Relaxed structures from a DFT study of these cases:
- O on N's site with added H near the interface of Si3N4 on the polar faces of GaN
- O on N's site near the interface of Si3N4 on the polar faces of GaN

They can include metastable forms and reference structures, such as a clean host or a free molecule. Learned potentials proposed many of the starting structures, and made any amorphous part.

A periodic cell (Ga75H22N145OSi50, charge +2), relaxed in r2SCAN:
293
Lattice="11.4786 0 0 -0.4415 11.4701 0 -0.2932 -0.2245 23.9293" pbc="T T T"
H 7.251 10.291 0.031
N 10.16 1.232 0.448
N 0.034 6.631 0.549
N 9.184 4.405 0.692
N 1.687 0.433 0.848
N 6.994 1.966 0.807
N 3.841 2.714 0.843
N 0.763 3.567 0.841
N 6.133 4.981 0.769
N 2.17 8.858 0.837
N 10.54 9.636 0.79
N 4.303 11.092 0.787
N 3.059 5.777 0.876
N 8.306 7.356 0.937
N 5.268 8.08 0.904
N 7.419 10.402 1.021
Ga 8.74 2.5 1.249
Ga 9.234 10.973 1.318
Ga 6.531 0.272 1.447
Ga 0.404 1.68 1.357
Ga 5.692 3.172 1.409
Ga 10.952 4.876 1.421
Ga 4.755 6.263 1.415
Ga 1.785 7.031 1.365
Ga 10.136 7.84 1.35
Ga 0.843 10.183 1.385
Ga 3.374 0.903 1.456
Ga 2.584 4.085 1.465
Ga 7.847 5.56 1.463
Ga 3.919 9.339 1.495
Ga 7.001 8.614 1.568
N 0.358 1.741 3.34
N 8.799 2.505 3.275
N 10.969 4.833 3.346
N 10.107 7.847 3.321
N 9.222 10.937 3.306
N 6.536 0.195 3.408
N 3.476 0.948 3.41
N 5.656 3.26 3.375
N 2.572 4.001 3.412
N 7.878 5.55 3.391
N 4.818 6.318 3.393
N 1.693 7.091 3.358
N 3.912 9.364 3.419
N 0.817 10.124 3.366
N 7.005 8.612 3.478
Ga 1.684 0.451 3.98
Ga 10.095 1.238 3.986
Ga 7.016 1.996 3.951
Ga 3.902 2.733 4.023
Ga 0.805 3.508 3.991
Ga 9.214 4.266 3.977
Ga 6.103 5.028 4.016
Ga 3.025 5.806 3.973
Ga -0.049 6.602 4.012
Ga 8.354 7.335 4.017
Ga 2.123 8.863 4.016
Ga 10.534 9.648 3.971
Ga 7.459 10.429 4.004
Ga 5.23 8.084 4.057
Ga 4.346 11.158 4.052
N 7.011 1.985 5.934
N 9.218 4.273 5.941
N 3.022 5.803 5.948
N 10.533 9.647 5.945
N 1.691 0.457 5.964
N 10.097 1.223 5.96
N 3.904 2.741 5.982
N 0.811 3.509 5.956
N 6.118 5.03 5.969
N -0.064 6.583 5.972
N 8.346 7.344 5.98
N 5.229 8.096 6.005
N 2.132 8.876 5.975
N 7.457 10.413 5.971
N 4.346 11.16 6.005
Ga 7.886 5.544 6.547
Ga 6.561 0.21 6.588
Ga 3.448 0.965 6.614
Ga 0.385 1.73 6.615
Ga 8.767 2.488 6.576
Ga 5.674 3.237 6.579
Ga 2.578 4.021 6.587
Ga 10.986 4.785 6.58
Ga 4.781 6.294 6.583
Ga 1.717 7.086 6.582
Ga 10.114 7.88 6.588
Ga 7.002 8.629 6.565
Ga 3.893 9.375 6.603
Ga 0.814 10.155 6.612
Ga 9.222 10.914 6.598
N 8.764 2.495 8.541
N 5.671 3.231 8.544
N 10.998 4.789 8.545
N 7.883 5.562 8.517
N 4.785 6.281 8.543
N 1.719 7.09 8.536
N 6.553 0.192 8.567
N 3.452 0.963 8.584
N 0.396 1.724 8.602
N 2.58 4.014 8.557
N 10.109 7.905 8.578
N 7 8.623 8.555
N 3.893 9.359 8.556
N 0.82 10.151 8.599
N 9.22 10.912 8.573
Ga 8.342 7.345 9.016
Ga 9.219 4.29 9.109
Ga 6.12 5.008 9.13
Ga -0.043 6.592 9.123
Ga 5.214 8.072 9.107
Ga 10.096 1.23 9.188
Ga 6.999 1.978 9.178
Ga 3.899 2.748 9.204
Ga 0.84 3.508 9.231
Ga 3.008 5.793 9.181
Ga 2.133 8.86 9.213
Ga 7.456 10.415 9.168
Ga 4.325 11.142 9.171
Ga 1.715 0.445 9.281
Ga 10.553 9.695 9.273
N 9.206 4.353 11.044
O 8.341 7.366 11.037
N 10.072 1.244 11.136
N 6.142 4.985 11.092
N 2.999 5.794 11.137
N -0.064 6.634 11.052
N 5.245 8.022 11.065
N 4.297 11.086 11.124
N 7.005 1.956 11.155
N 3.901 2.757 11.172
N 0.829 3.525 11.237
N 2.149 8.829 11.18
N 7.455 10.377 11.168
N 1.735 0.432 11.286
N 10.555 9.753 11.323
Ga 6.953 8.608 11.598
Ga 6.491 0.161 11.727
Ga 8.784 2.558 11.691
Ga 10.975 4.86 11.653
Ga 7.853 5.532 11.717
Ga 4.781 6.226 11.686
Ga 3.927 9.281 11.74
Ga 3.513 0.968 11.848
Ga 5.671 3.204 11.771
Ga 1.688 7.048 11.814
Ga 10.198 7.929 11.752
Ga 0.359 1.716 11.863
Ga 2.599 4.044 11.925
Ga 9.143 11.021 11.895
Ga 0.955 10.116 12.025
H 0.198 1.52 13.395
H 3.906 1.153 13.463
N 8.944 2.976 13.535
N 6.977 8.23 13.548
N 6.138 -0.023 13.559
N 10.798 5.206 13.581
N 8.084 5.792 13.603
N 5.031 6.057 13.58
N 10.01 7.815 13.62
N 1.408 7.127 13.733
N 4.058 8.661 13.74
N 5.575 3.133 13.84
N 2.943 4.269 13.794
H 6.97 9.172 13.938
N 9.026 0.025 13.955
H -0.02 4.529 14.012
N 1.569 9.818 13.961
H 6.543 3.363 14.093
Si 9.164 4.582 14.077
H 4.273 9.59 14.138
Si 8.463 7.372 14.179
Si 5.401 7.537 14.232
Si -0.194 6.823 14.279
Si 4.549 4.606 14.356
Si 5.508 1.314 14.533
H 0.44 2.657 14.457
Si 2.37 8.338 14.495
H 9.333 11.018 14.519
Si 8.826 1.77 14.726
Si 6.97 11.286 14.682
N 0.542 3.409 15.143
N 7.229 1.441 15.282
Si 2.17 3.901 15.27
Si 0.887 10.604 15.255
N 1.51 0.81 15.497
N 9.201 4.343 15.738
N 10.661 10.647 15.674
N 3.374 2.726 15.832
N 8.466 7.863 15.844
N 4.636 0.43 15.891
N 10.091 1.851 15.912
N 5.694 7.656 15.901
N 6.601 10.162 15.894
N -0.388 6.791 16.012
N 4.711 4.822 16.077
Si 10.614 3.47 16.181
N 2.804 8.037 16.166
Si -0.113 0.808 16.287
Si 3.007 1.17 16.284
H 9.019 5.107 16.377
N 1.952 5.255 16.391
Si 7.041 8.586 16.475
Si 9.812 7.587 16.912
Si 4.367 7.92 16.919
N 1.283 10.022 16.887
Si 5.257 10.856 16.921
Si 4.538 3.329 16.982
H 6.419 2.05 17.058
Si 3.447 5.383 17.203
Si 0.504 5.748 17.165
Si -0.37 10.201 17.302
N 4.245 9.566 17.527
N 11.072 4.215 17.615
Si 2.5 9.167 17.614
N 5.687 2.34 17.712
H 6.812 6.041 17.84
N 2.58 1.351 17.924
N 10.294 8.919 17.938
N -0.149 0.318 18
N 9.392 6.432 18.084
N 4.071 6.686 18.098
N 6.843 0.103 18.157
N 3.492 3.99 18.187
N 7.086 8.761 18.162
H 2.041 0.61 18.346
N 0.603 6.753 18.585
H 8.723 2.143 18.697
Si 7.924 5.985 18.804
Si 2.671 2.724 18.943
Si 7.369 10.36 18.892
N 9.647 2.204 19.117
Si 10.062 3.882 19.064
Si 5.901 1.267 19.153
N 8.358 4.421 19.338
N 2.106 8.848 19.336
Si 10.362 0.684 19.428
Si 10.566 6.508 19.378
N 8.977 10.672 19.501
Si 6.501 8.118 19.741
Si 10.105 9.295 19.653
Si 4.28 6.265 19.835
N 4.975 -0.078 19.949
Si 1.604 7.265 19.95
N 1.302 3.024 19.969
N 3.828 2.286 20.107
N 10.934 4.976 20.077
N 5.429 4.892 20.163
N 2.565 5.855 20.267
N 7.5 6.854 20.254
N 9.894 7.767 20.317
N 4.89 7.916 20.273
N 6.64 9.75 20.323
N 6.408 2.464 20.364
Si 7.12 4.028 20.443
N 2.142 0.318 20.506
Si 1.129 4.649 20.621
N -0.03 9.888 20.595
Si 1.716 10.063 20.59
Si 3.776 0.73 20.8
Si 4.901 3.358 20.759
Si 4.776 9.731 20.813
N 10.988 0.932 21.138
Si 1.13 1.593 21.062
H -0.39 10.701 21.114
Si 8.697 7.368 21.482
H 0.163 8.23 21.523
N 0.703 7.365 21.561
N 3.135 9.874 21.679
Si 7.259 10.094 21.927
N 8.362 0.284 22.148
N 7.365 4.296 22.178
N 0.777 4.828 22.327
N 8.205 8.744 22.325
N 4.518 3.631 22.414
N 9.549 6.024 22.367
N 5.527 10.141 22.409
H 7.559 0.828 22.488
N 4.079 0.936 22.474
Si 9.802 1.257 22.506
N 1.676 2.297 22.542
N 10.122 3.032 22.523
H 5.494 6.117 22.566
Si -0.161 6.236 22.656
Si 8.97 4.393 22.843
Si 5.787 4.72 22.948
Si 0.382 3.35 23.048
Si 4.05 10.825 22.967
Si 3.429 2.402 23.051
H 1.936 8.633 23.744
H 10.175 9.395 23.698
H 5.017 7.912 23.813
H 7.955 7.285 23.856

A periodic cell (Ga75H22N145OSi50, charge +2), relaxed in r2SCAN:
293
Lattice="11.4786 0 0 -0.4415 11.4701 0 -0.2932 -0.2245 23.9293" pbc="T T T"
H 7.25 10.292 0.031
N 10.16 1.232 0.448
N 0.033 6.631 0.549
N 9.184 4.406 0.692
N 1.688 0.434 0.848
N 6.994 1.968 0.807
N 3.84 2.716 0.844
N 0.762 3.568 0.841
N 6.132 4.982 0.77
N 2.17 8.859 0.835
N 10.541 9.636 0.789
N 4.303 11.094 0.788
N 3.059 5.778 0.875
N 8.306 7.356 0.937
N 5.268 8.08 0.903
N 7.42 10.403 1.02
Ga 8.74 2.501 1.25
Ga 10.136 7.841 1.35
Ga 9.235 10.973 1.316
Ga 6.53 0.273 1.446
Ga 0.404 1.681 1.357
Ga 5.692 3.173 1.409
Ga 10.952 4.877 1.421
Ga 4.755 6.264 1.415
Ga 1.785 7.032 1.363
Ga 0.844 10.184 1.384
Ga 3.375 0.904 1.456
Ga 2.584 4.086 1.464
Ga 7.846 5.561 1.464
Ga 3.919 9.339 1.494
Ga 7.001 8.614 1.566
N 0.36 1.743 3.34
N 8.8 2.507 3.276
N 10.971 4.835 3.347
N 10.109 7.848 3.32
N 9.224 10.939 3.303
N 6.537 0.197 3.406
N 3.478 0.95 3.41
N 5.658 3.263 3.375
N 2.574 4.003 3.411
N 7.879 5.551 3.391
N 4.82 6.319 3.393
N 1.696 7.092 3.357
N 3.914 9.365 3.418
N 0.819 10.125 3.365
N 7.008 8.613 3.476
Ga 7.017 1.997 3.949
Ga 1.685 0.453 3.978
Ga 10.097 1.239 3.984
Ga 3.904 2.736 4.022
Ga 0.808 3.51 3.991
Ga 9.216 4.268 3.978
Ga 6.105 5.03 4.017
Ga 3.028 5.808 3.973
Ga -0.046 6.604 4.012
Ga 8.357 7.336 4.016
Ga 2.126 8.864 4.016
Ga 10.536 9.649 3.969
Ga 7.461 10.431 4
Ga 5.232 8.085 4.054
Ga 4.348 11.159 4.051
N 7.014 1.988 5.933
N 9.222 4.276 5.944
N 3.028 5.806 5.949
N 10.536 9.649 5.943
N 1.694 0.459 5.961
N 10.101 1.226 5.958
N 3.907 2.744 5.981
N 0.817 3.511 5.956
N 6.122 5.033 5.973
N -0.059 6.586 5.972
N 8.35 7.346 5.979
N 5.232 8.098 6.001
N 2.136 8.877 5.974
N 7.46 10.416 5.966
N 4.348 11.162 6.003
Ga 7.89 5.548 6.549
Ga 6.564 0.212 6.586
Ga 3.451 0.967 6.61
Ga 0.388 1.732 6.612
Ga 8.769 2.489 6.572
Ga 5.677 3.239 6.578
Ga 2.584 4.025 6.589
Ga 10.992 4.788 6.577
Ga 4.786 6.301 6.586
Ga 1.724 7.088 6.583
Ga 10.118 7.883 6.586
Ga 7.005 8.632 6.56
Ga 3.898 9.376 6.602
Ga 0.819 10.156 6.608
Ga 9.224 10.916 6.596
N 8.767 2.496 8.54
N 5.675 3.234 8.543
N 11.007 4.791 8.544
N 7.891 5.567 8.527
N 4.795 6.29 8.547
N 1.728 7.091 8.538
N 7.005 8.629 8.541
N 6.556 0.194 8.561
N 3.454 0.968 8.578
N 0.4 1.728 8.599
N 2.589 4.023 8.56
N 10.116 7.908 8.576
N 3.9 9.358 8.554
N 0.826 10.152 8.594
N 9.223 10.914 8.569
Ga 8.344 7.362 9.011
Ga 9.23 4.287 9.095
Ga 6.119 5.01 9.125
Ga -0.035 6.596 9.117
Ga 5.23 8.081 9.123
Ga 10.1 1.23 9.184
Ga 7 1.977 9.174
Ga 3.903 2.749 9.205
Ga 0.851 3.51 9.227
Ga 3.021 5.8 9.191
Ga 2.14 8.863 9.211
Ga 7.457 10.412 9.17
Ga 4.326 11.144 9.162
Ga 1.719 0.447 9.276
Ga 10.559 9.701 9.266
N 9.226 4.348 11.042
N -0.054 6.634 11.05
O 8.354 7.373 11.033
N 10.076 1.246 11.133
N 6.158 4.987 11.098
N 5.262 8.035 11.074
N 4.289 11.09 11.107
N 7.006 1.957 11.153
N 3.906 2.761 11.171
N 0.844 3.529 11.238
N 3.023 5.805 11.153
N 2.15 8.832 11.178
N 7.456 10.384 11.152
N 1.732 0.433 11.275
N 10.559 9.757 11.316
Ga 10.995 4.861 11.638
Ga 7.886 5.561 11.61
Ga 6.483 0.155 11.712
Ga 8.782 2.551 11.684
Ga 4.809 6.244 11.71
Ga 10.201 7.935 11.729
Ga 6.946 8.645 11.713
Ga 3.931 9.285 11.739
Ga 5.673 3.199 11.774
Ga 1.697 7.054 11.815
Ga 3.508 0.966 11.854
Ga 0.365 1.714 11.857
Ga 2.616 4.051 11.926
Ga 9.138 11.018 11.885
Ga 0.959 10.12 12.022
H 3.837 1.132 13.449
H 0.2 1.529 13.39
N 6.099 -0.05 13.537
N 8.925 2.948 13.541
N 10.762 5.211 13.57
N 8.071 5.782 13.615
N 5.131 6.053 13.612
N 9.986 7.79 13.593
N 6.983 8.252 13.566
N 1.39 7.125 13.734
N 4.052 8.65 13.733
N 2.948 4.304 13.799
N 9.025 -0.015 13.934
N 5.569 3.118 13.852
H 7.094 5.587 13.887
H -0.054 4.53 14.011
N 1.564 9.811 13.96
H 6.544 3.311 14.106
Si 9.193 4.53 14.09
H 4.261 9.587 14.119
Si 8.423 7.531 14.175
Si 5.476 7.609 14.211
Si -0.211 6.828 14.281
H 0.438 2.66 14.45
Si 4.55 4.618 14.37
Si 5.543 1.284 14.55
Si 2.371 8.332 14.495
H 9.327 10.97 14.494
Si 6.951 11.174 14.624
Si 8.819 1.702 14.713
N 0.528 3.426 15.124
N 7.231 1.369 15.248
Si 2.163 3.911 15.268
Si 0.887 10.598 15.255
N 1.501 0.809 15.495
N 9.189 4.335 15.749
N 10.661 10.632 15.676
N 3.353 2.734 15.832
N 4.632 0.437 15.893
N 10.087 1.836 15.895
N 5.696 7.646 15.907
N 8.471 7.886 15.859
N 6.58 10.167 15.922
N -0.4 6.789 16.01
N 4.712 4.819 16.088
Si 10.608 3.452 16.184
N 2.801 8.034 16.166
Si -0.119 0.794 16.285
Si 3 1.173 16.278
H 9.058 5.127 16.369
N 1.948 5.257 16.393
Si 7.027 8.598 16.469
Si 9.809 7.591 16.921
Si 4.369 7.918 16.912
N 1.287 10.025 16.89
Si 5.26 10.861 16.929
Si 4.525 3.324 16.983
H 6.413 2.048 17.065
Si 3.443 5.384 17.21
Si 0.499 5.747 17.164
Si -0.365 10.196 17.307
N 4.243 9.567 17.528
N 11.067 4.208 17.611
Si 2.504 9.165 17.615
N 5.678 2.34 17.713
H 6.809 6.038 17.839
N 2.58 1.349 17.922
N 10.301 8.915 17.947
N -0.154 0.314 17.999
N 9.389 6.428 18.084
N 4.065 6.688 18.101
N 6.843 0.112 18.171
N 3.483 3.989 18.19
N 7.084 8.761 18.165
H 2.059 0.599 18.351
N 0.598 6.748 18.584
H 8.703 2.14 18.735
Si 7.919 5.984 18.805
Si 2.665 2.72 18.943
Si 7.365 10.36 18.894
N 9.644 2.201 19.114
Si 10.056 3.879 19.064
Si 5.896 1.267 19.16
N 8.353 4.419 19.34
N 2.1 8.846 19.338
Si 10.358 0.681 19.428
Si 10.563 6.506 19.38
N 8.975 10.669 19.504
Si 6.498 8.118 19.738
Si 10.104 9.294 19.66
Si 4.276 6.268 19.836
Si 1.601 7.263 19.949
N 4.97 -0.08 19.953
N 1.296 3.021 19.969
N 3.823 2.285 20.109
N 10.93 4.972 20.075
N 5.424 4.893 20.164
N 2.561 5.853 20.266
N 7.495 6.852 20.254
N 9.89 7.764 20.318
N 4.888 7.916 20.276
N 6.636 9.749 20.326
N 6.402 2.466 20.366
Si 7.114 4.03 20.445
N 2.138 0.316 20.506
Si 1.126 4.647 20.621
N -0.033 9.886 20.603
Si 1.713 10.061 20.593
Si 3.772 0.729 20.803
Si 4.895 3.359 20.759
Si 4.774 9.73 20.815
N 10.985 0.93 21.139
Si 1.126 1.591 21.063
H -0.392 10.699 21.122
Si 8.692 7.366 21.482
H 0.161 8.228 21.523
N 0.7 7.363 21.559
N 3.131 9.873 21.683
Si 7.256 10.092 21.929
N 8.359 0.283 22.151
N 7.362 4.298 22.18
N 0.773 4.827 22.326
N 8.203 8.743 22.326
N 4.514 3.632 22.415
N 9.547 6.022 22.368
N 5.524 10.14 22.412
H 7.557 0.826 22.495
N 4.075 0.935 22.476
Si 9.799 1.256 22.506
N 1.673 2.296 22.542
N 10.119 3.031 22.524
H 5.491 6.117 22.567
Si -0.163 6.235 22.655
Si 8.968 4.392 22.843
Si 5.784 4.721 22.948
Si 0.379 3.349 23.048
Si 4.048 10.825 22.968
Si 3.426 2.402 23.052
H 1.937 8.633 23.742
H 10.176 9.395 23.697
H 5.017 7.912 23.812
H 7.956 7.285 23.855

A periodic cell (Ga75H22N145OSi50, charge +2), relaxed in r2SCAN:
293
Lattice="11.4786 0 0 -0.4415 11.4701 0 -0.2932 -0.2245 23.9293" pbc="T T T"
H 7.247 10.294 0.03
N 10.159 1.23 0.447
N 0.032 6.63 0.549
N 9.184 4.404 0.692
N 1.686 0.433 0.848
N 6.993 1.967 0.805
N 3.839 2.714 0.843
N 0.761 3.566 0.841
N 6.131 4.982 0.769
N 2.168 8.858 0.836
N 10.539 9.635 0.789
N 4.303 11.092 0.786
N 3.057 5.778 0.874
N 8.305 7.355 0.936
N 5.267 8.08 0.902
N 7.418 10.402 1.019
Ga 8.738 2.499 1.249
Ga 9.233 10.972 1.316
Ga 6.529 0.273 1.446
Ga 0.402 1.679 1.357
Ga 5.691 3.173 1.408
Ga 10.951 4.875 1.421
Ga 4.753 6.263 1.414
Ga 1.784 7.031 1.365
Ga 10.135 7.84 1.35
Ga 0.842 10.183 1.385
Ga 3.373 0.902 1.455
Ga 2.583 4.085 1.464
Ga 7.845 5.56 1.462
Ga 3.918 9.339 1.494
Ga 7 8.614 1.566
N 0.356 1.743 3.34
N 8.797 2.507 3.275
N 10.968 4.835 3.346
N 10.105 7.849 3.321
N 9.221 10.939 3.304
N 6.534 0.198 3.406
N 3.475 0.95 3.409
N 5.655 3.263 3.373
N 2.57 4.004 3.411
N 7.876 5.552 3.39
N 4.816 6.319 3.392
N 1.692 7.092 3.358
N 3.91 9.366 3.417
N 0.815 10.125 3.366
N 7.004 8.614 3.476
Ga 7.013 1.998 3.95
Ga 1.682 0.453 3.978
Ga 10.092 1.24 3.985
Ga 3.901 2.736 4.021
Ga 0.804 3.511 3.991
Ga 9.212 4.269 3.978
Ga 6.102 5.031 4.016
Ga 3.024 5.808 3.973
Ga -0.051 6.604 4.014
Ga 8.353 7.336 4.017
Ga 2.122 8.865 4.016
Ga 10.532 9.649 3.971
Ga 7.457 10.431 4.001
Ga 4.345 11.16 4.05
Ga 5.228 8.086 4.055
N 7.009 1.991 5.932
N 9.216 4.279 5.943
N 3.022 5.808 5.949
N 10.53 9.65 5.947
N 1.689 0.461 5.961
N 10.095 1.227 5.959
N 3.903 2.746 5.979
N 0.81 3.514 5.955
N 6.117 5.035 5.97
N -0.066 6.587 5.975
N 8.345 7.348 5.979
N 5.228 8.1 6.001
N 2.131 8.879 5.975
N 7.455 10.418 5.967
N 4.344 11.163 6.002
Ga 6.558 0.215 6.586
Ga 3.447 0.97 6.609
Ga 0.383 1.734 6.611
Ga 8.763 2.493 6.574
Ga 5.673 3.243 6.58
Ga 2.579 4.026 6.587
Ga 10.983 4.788 6.58
Ga 7.883 5.55 6.551
Ga 4.782 6.301 6.587
Ga 1.718 7.089 6.583
Ga 10.11 7.884 6.59
Ga 7 8.633 6.562
Ga 3.894 9.378 6.601
Ga 0.813 10.158 6.608
Ga 9.217 10.919 6.597
N 8.76 2.503 8.539
N 5.669 3.24 8.543
N 10.996 4.792 8.548
N 7.881 5.572 8.523
N 4.788 6.292 8.546
N 1.719 7.093 8.539
N 6.999 8.631 8.544
N 6.549 0.199 8.562
N 3.449 0.971 8.575
N 0.393 1.73 8.596
N 2.58 4.022 8.556
N 10.107 7.91 8.587
N 3.893 9.362 8.552
N 0.819 10.154 8.597
N 9.215 10.918 8.572
Ga 8.331 7.358 9.023
Ga 9.214 4.296 9.109
Ga 6.116 5.017 9.138
Ga -0.041 6.593 9.116
Ga 5.222 8.083 9.123
Ga 10.092 1.239 9.181
Ga 6.993 1.984 9.176
Ga 3.899 2.753 9.204
Ga 0.843 3.511 9.227
Ga 3.014 5.799 9.185
Ga 2.136 8.864 9.208
Ga 7.446 10.415 9.171
Ga 4.319 11.148 9.164
Ga 1.714 0.452 9.271
Ga 10.55 9.707 9.26
N 9.204 4.361 11.046
O 8.358 7.386 11.047
N 10.069 1.256 11.128
N 6.141 4.997 11.102
N 3.005 5.802 11.14
N -0.065 6.632 11.06
N 5.255 8.042 11.07
N 4.282 11.097 11.107
N 6.999 1.967 11.154
N 3.9 2.764 11.167
N 0.834 3.528 11.237
N 2.147 8.833 11.177
N 7.443 10.391 11.154
N 1.725 0.436 11.266
N 10.546 9.756 11.341
Ga 10.976 4.851 11.639
Ga 6.473 0.169 11.713
Ga 8.776 2.565 11.687
Ga 7.85 5.549 11.717
Ga 4.788 6.251 11.707
Ga 10.174 7.925 11.67
Ga 6.938 8.648 11.717
Ga 3.932 9.293 11.741
Ga 5.665 3.212 11.778
Ga 1.697 7.053 11.806
Ga 3.501 0.974 11.857
Ga 0.357 1.715 11.855
Ga 2.609 4.05 11.926
Ga 9.119 11.038 11.874
Ga 0.964 10.128 12.007
H 3.798 1.128 13.445
H 0.204 1.509 13.388
N 6.102 -0.019 13.542
N 8.953 2.965 13.537
N 10.813 5.213 13.58
N 8.161 5.805 13.587
N 5.029 6.093 13.598
N 10.019 7.848 13.643
N 6.982 8.26 13.568
N 1.426 7.124 13.737
N 4.065 8.686 13.735
N 2.947 4.283 13.796
N 9.023 0.001 13.925
N 5.573 3.135 13.853
H -0.001 4.528 14.01
H 10.226 8.792 13.992
N 1.551 9.797 13.956
H 6.543 3.368 14.094
Si 9.181 4.566 14.084
H 4.28 9.623 14.117
Si 8.338 7.399 14.184
Si 5.476 7.604 14.201
Si -0.127 6.755 14.315
H 0.447 2.649 14.447
Si 4.552 4.641 14.359
Si 2.403 8.342 14.493
H 9.325 11.006 14.494
Si 5.565 1.317 14.563
Si 6.954 11.191 14.624
Si 8.825 1.729 14.707
N 0.542 3.409 15.127
N 7.244 1.386 15.259
Si 2.175 3.897 15.267
Si 0.911 10.597 15.259
N 1.511 0.802 15.5
N 9.21 4.33 15.743
N 10.675 10.61 15.657
N 3.367 2.728 15.836
N 8.482 7.875 15.844
N 4.646 0.442 15.896
N 10.096 1.828 15.892
N 5.705 7.649 15.9
N 6.594 10.175 15.92
N -0.384 6.778 16.021
N 4.708 4.824 16.082
Si 10.618 3.446 16.178
N 2.813 8.033 16.164
Si -0.115 0.784 16.276
Si 3.013 1.171 16.284
H 9.041 5.099 16.38
N 1.949 5.25 16.39
Si 7.036 8.599 16.458
Si 9.807 7.573 16.922
Si 4.383 7.916 16.909
N 1.296 10.016 16.89
Si 5.27 10.863 16.928
Si 4.536 3.331 16.982
H 6.425 2.056 17.071
Si 3.447 5.386 17.204
Si 0.508 5.726 17.182
Si -0.358 10.181 17.301
N 4.253 9.566 17.526
N 11.075 4.195 17.614
Si 2.517 9.16 17.617
N 5.688 2.347 17.716
H 6.814 6.032 17.835
N 2.579 1.347 17.923
N 10.302 8.903 17.939
N -0.155 0.298 17.986
N 9.395 6.414 18.086
N 4.067 6.688 18.099
N 6.849 0.113 18.172
N 3.488 3.991 18.189
N 7.092 8.76 18.157
H 2.054 0.599 18.35
N 0.603 6.739 18.591
H 8.719 2.127 18.701
Si 7.921 5.974 18.804
Si 2.672 2.721 18.941
Si 7.37 10.357 18.89
N 9.648 2.191 19.108
Si 10.06 3.869 19.065
Si 5.9 1.267 19.16
N 8.357 4.411 19.34
N 2.106 8.841 19.337
Si 10.363 0.672 19.423
Si 10.566 6.497 19.384
N 8.98 10.661 19.499
Si 6.503 8.115 19.732
Si 10.107 9.286 19.654
Si 4.281 6.264 19.834
N 4.973 -0.083 19.951
N 1.304 3.018 19.97
Si 1.607 7.259 19.953
N 3.831 2.281 20.104
N 10.933 4.962 20.076
N 5.429 4.889 20.163
N 7.499 6.849 20.25
N 2.567 5.85 20.27
N 9.894 7.758 20.316
N 4.894 7.913 20.272
N 6.641 9.745 20.322
N 6.406 2.461 20.372
Si 7.118 4.023 20.447
N 2.141 0.312 20.505
Si 1.131 4.642 20.623
N -0.029 9.882 20.593
Si 1.718 10.058 20.59
Si 3.776 0.726 20.8
Si 4.899 3.356 20.76
Si 4.778 9.726 20.812
N 10.988 0.927 21.133
Si 1.129 1.588 21.061
H -0.39 10.695 21.112
Si 8.694 7.361 21.48
H 0.163 8.225 21.523
N 0.702 7.36 21.561
N 3.135 9.869 21.68
Si 7.259 10.088 21.926
N 8.363 0.278 22.147
N 7.363 4.296 22.18
N 0.775 4.824 22.328
N 8.206 8.739 22.323
N 4.514 3.631 22.414
N 9.549 6.019 22.366
N 5.528 10.138 22.409
H 7.56 0.823 22.485
N 4.077 0.933 22.474
Si 9.801 1.252 22.504
N 1.674 2.293 22.542
N 10.12 3.027 22.522
H 5.492 6.116 22.564
Si -0.162 6.232 22.657
Si 8.969 4.389 22.843
Si 5.784 4.719 22.948
Si 0.38 3.346 23.048
Si 4.05 10.822 22.966
Si 3.428 2.4 23.051
H 1.933 8.632 23.743
H 10.176 9.394 23.697
H 5.015 7.912 23.811
H 7.955 7.286 23.854
